DFT results

Compound & Space group & Theory & Result & observed \\
\hline
AcLa$_{2}$O$_{7}$Rh & Cmcm, No. 63 & DFT-HSE06 & computed least direct gap 1.21 eV & - \\
tin sesquioxide (Sn$_{2}$O$_{3}$) & R$\bar{3}$, No. 148 & DFT-HSE06 & computed least direct gap 3.50 eV; computed band gap with spin-orbit coupling 3.20 eV & - \\
BNa$_{6}$O$_{8}$P$_{3}$ & Imm2, No. 44 & DFT-HSE06 & computed least direct gap 1.30 eV & - \\
AgCu2PSe4 & I-42m & HSE06+D3 & computed least direct gap 1.53 eV; computed band gap with spin-orbit coupling 1.49 eV; density 5.77 g/cm³; energy above competing phases 1 meV/atom & - \\
CsCu$_{2}$O$_{2}$Tl & Imm2, No. 44 & r²SCAN+U & computed least direct gap 2.05 eV; computed band gap with spin-orbit coupling 1.73 eV & - \\
N$_{9}$Si$_{7}$ & P2$_{1}$/m, No. 11 & DFT-HSE06 & computed least direct gap 2.68 eV & - \\
O$_{9}$Ta$_{2}$Ti$_{2}$ & Cmmm, No. 65 & DFT-HSE06 & computed least direct gap 3.65 eV; computed band gap with spin-orbit coupling 3.08 eV & - \\
silicon disulfide (SiS$_{2}$) & Ibam, No. 72 & DFT-HSE06 & computed least direct gap 4.66 eV; density 1.60 g/cm³; energy above competing phases -443 meV/atom & SiS2 (orthorhombic, Ibam): density = 2.02 g/cm³ \\